{"formula": "RuNi8", "sg": "I4/mmm, #139", "xc": "PBEsol+SOC", "magnetic moment [Bohr magnetons per atom]": 0.62}